- CeRhAs in Pnma: r2SCAN+rVV10 calculated E$_{gap}$ 0.1 eV
- Zn ZIF with Br at position 2 and Br at 4 and 5: PBE-D4 refractive index n 1.539, DC dielectric constant 2.70, largest included sphere diameter 9.47 angstrom
- RaNi2As2 in I4/mmm: DFT-r2SCAN ρ$_{calc}$ 7.78 g/cc, energy relative to competing phases 1 meV atom⁻¹, atomization energy per atom 3.98 eV atom⁻¹, density of states at the Fermi energy 0.71 per eV per atom
- ThCe$_{2}$O$_{6}$ in I4/mmm: DFT-r2SCAN net spin moment 0.0 μ_B/atom